First-principles data

cleavage of the Ta–O bond by aqueous HF₂⁻ in the TaO(OH)₂-OTaO(OH)₂ cluster model of Ta₂O₅, no explicit water beyond the model, etchant concentration 1 mol·L⁻¹, initial binding of the new group at the metal by ωB97M-V/C-PCM//B3LYP-D4 (remark: this method missed its lab check; in ωB97M-V/SMD it lies below a neighboring minimum, so is no barrier from that side; includes the metal's uptake of water; the metal may hold too few waters; with so few waters the separated reactants lie too high, so the etchant seems too reactive; forms with a further bridge, which can be much lower, were left out) => relative Gibbs energy of TS2 (Ta-F formation and H transfer, 25 °C, separated reactants = 0) -70.8 kJ/mol
amorphous In-Ga-Zn-O (In:Ga:Zn = 1:1:4), Zn atom (bonded to 4 O; 2.55 Å from the defect) at interstitial H (charge -1; as H on metal; nearest metals Zn at 1.8 Å, Ga at 1.8 Å, Zn at 2.2 Å, Zn at 2.5 Å and Zn at 2.7 Å) by r2SCAN meta-GGA (remark: not checked against measurements; a learned potential made the glass; usually not the lowest form at this charge; without the cell's charged background, about 0.2 eV higher per unit of positive charge; with the core hole its sign may differ) => initial-state ΔBE(Zn 1s) vs. the Zn mean in the defect-free film 0.32 eV, initial-state ΔBE(Zn 1s) vs. the same atom without the defect 0.22 eV
a-GeSe₂, reaction Ge-Se + HCl → Ge-Cl + H-Se of one molecule with one Ge-Se bond, single reaction site picked for a low TS: breaking bond 2.44 Å, first shell of attacked Ge 2 Se, first shell of leaving Se 2 Ge, angle at leaving atom 94° by r²SCAN+rVV10 (remark: barely checked against measurements; a learned potential made the glass; probably about 0.2 eV too low, to judge by coupled cluster on molecules; the attacked bond doesn't fully break) => reaction barrier measured from the free molecule and the empty glass 0.36 eV, activation barrier ΔE‡ referenced to the molecule's most stable precursor state at the bond 0.51 eV
Ga-Zn-O in the amorphous phase (Ga:Zn at. ratio 1:5), Zn atom (bonded to 4 O; 2.79 Å from the defect) at interstitial H (charge -1; as H on metal; nearest metals Zn at 1.8 Å, Zn at 1.8 Å, Zn at 2.6 Å, Zn at 2.8 Å and Zn at 2.8 Å) by r2SCAN meta-GGA (remark: not checked against measurements; a learned potential made the glass; usually not the lowest form at this charge; without the cell's charged background, about 0.2 eV higher per unit of positive charge; with the core hole its sign may differ) => initial-state ΔBE(Zn 1s) vs. the Zn mean in the defect-free film 0.39 eV, initial-state ΔBE(Zn 1s) vs. the same atom without the defect -0.10 eV